ZrHf2C3 (space group C2/m, No. 12) | r2SCAN | mean density of states in a window of roughly ±0.4 eV centred on E_F 0.130 states/eV per atom
Al3CuIr2Ru2 (space group R-3m, No. 166) | PBEsol | mean density of states in a window of roughly ±0.2 eV centred on E_F 0.675 states/eV per atom | polycrystalline shear modulus in the Voigt-Reuss-Hill approximation 123.0 GPa | aggregate Young's modulus Y (VRH) 314.8 GPa | elastic stiffness constant C11 422.3 GPa | elastic stiffness constant C12 156.8 GPa | elastic stiffness constant C13 136.6 GPa
TaB (tantalum monoboride) (space group Cmcm, No. 63), Zr atom occupying a Ta lattice site (Zr_Ta), substituted fraction x = 1/14 | r²SCAN+D3(BJ) | mean density of states in a window of roughly ±0.4 eV centred on E_F 0.180 states/eV per atom
La2Zr2O7 (space group Fd-3m), Rh substituting for Zr, 1 in 8 | r²SCAN+D3(BJ)-ATM | total spin magnetic moment of the cell 1 Bohr magnetons | largest atomic spin magnetic moment 0.642 Bohr magnetons